{"formula": "carbon migration along a Σ5 [001](310) symmetric tilt grain boundary of bcc-W", "xc": "PBEsol", "remark": "the same calculation in r2SCAN missed its lab check", "segregation energy from the W lattice interior, most stable bulk site as reference (negative = stable segregation) [eV]": -2.89}